Simulation summary

SCAN run on NaLiAg₈Cl₁₀ in P1̄ (remark: doubtful: it includes the strain energy of another functional's geometry) finished: ΔE_f = -0.88 eV per atom
PBE run on MoAl₅ in R3̄c, neutral missing Al atom (VAl) (next to 9 Al and 3 Mo), supercell of 48 atoms, under aluminum-rich conditions finished: E_form = 1.17 eV
PBEsol run on TiNbSi₄ (0 1 0) in Amm2, 7.0 Å slab finished: electron work function = 4.60 eV
PBE run on Al₆As₅Sb in P3m1, neutral missing Al atom (VAl) (site 4 of 6), supercell size: 36 atoms finished: net μ_spin per cell = 0.956 μB, highest spin magnetic moment among all atomic sites = 0.071 μB
r2SCAN run on Ti₂PtNiSi₂ (1 0 0) in Pmn2₁, 7.4 Å slab finished: electron work function = 4.57 eV
r2SCAN run on Hf₂ZrS₃Se₃ in Cm, two-dimensional (2D) nanosheet, 3-layer-thick film (remark: doubtful) finished: VBM depth below vacuum = 5.98 eV
GFN1-xTB (tight binding) run on Ge5Si3 in P3m1 finished: computed highest occupied to lowest unoccupied eigenvalue gap = 0.061 eV
PBE run on MnFeO₂ (0 0 1) in I4₁/amd, 8.9 Å slab finished: electron work function = 3.33 eV
PBE0 run on TaVO₅ in Pmm2, N substitutional on O (N_O) (site 3 of 6), 10% N doping (remark: doubtful) finished: net μ_spin per cell = 1 μB, highest spin magnetic moment among all atomic sites = 0.881 μB
PBEsol run on HfPtSi (1 1 0) in Pnma, 10.0 Å slab finished: mean nearest-neighbour distance = 2.494 Å, distance between the top and bottom atomic planes of the slab = 9.239 Å, minimum distance between any two atoms = 2.332 Å
r2SCAN run on AuNiPdSn (112̄0) in P3m1, 8.0 Å slab (remark: doubtful) finished: density of states within about 0.2 eV of the Fermi energy = 0.492 states/eV per atom
PET-OMat-S (machine-learned potential) run on Sn₂CGe in P3m1, Sb substitutional on Ge (SbGe), 1 out of 9 finished: substitutional energy = 0.49 eV
LDA run on In₆Al₂P₆SbAs in Cm finished: effective mass of electrons = 0.06 mₑ
PET-OMat-S (machine-learned potential) run on L11 PtCu, Zn substitutional on Pt (ZnPt), 1 out of 16 finished: substitutional energy = -0.23 eV
rev-vdW-DF2 run on TlF-I in P4/nmm, two-dimensional (2D) nanosheet, 4-layer-thick film (remark: doubtful) finished: thickness excluding van der Waals radii = 21.63 Å, mean spacing of neighbouring layers = 6.157 Å
PBE+D3(BJ) run on Sb₂STe₂ in R3m, two-dimensional (2D) nanosheet, 1-layer slab finished: computed band gap E_g = 0.88 eV